Crystal & Space group & Case & Functional & Result \\
\hline
Co$_{2}$Nb & P4/mmm & - & r2SCAN+rVV10 & density 8.86 g/cm³; energy above competing phases 66 meV/atom; cohesive energy 5.60 eV/atom; states at Fermi level 0.52 per eV per atom \\
NbMn2 & P63/mmc & - & DFT (r2SCAN) & shear modulus 100 GPa; Young's modulus 232 GPa \\
Mg5CBi2 & Pnma & - & r2SCAN+rVV10 & energy of formation -0.12 eV/atom \\
AuPS$_{4}$ & P-1 & - & rev-vdW-DF2, under hydrostatic pressure & bulk modulus under hydrostatic pressure 10 GPa \\
ThGaSi & I41md & compare: mixture & RPBE against the same mixture relaxed again & energy in RPBE above the mixture of its competing phases 37 meV per atom \\
N$_{2}$NbTi & R-3m & - & DFT (r2SCAN) & volume 10.1 Å³/atom \\
CoLi$_{2}$Sn$_{5}$ & I2$_{1}$2$_{1}$2$_{1}$ & - & DFT (r2SCAN) & theoretical band gap 0.00 eV \\
Ti3MoMn6Al2 & P3m1 & - & DFT (r2SCAN) & volume 14.2 Å³/atom \\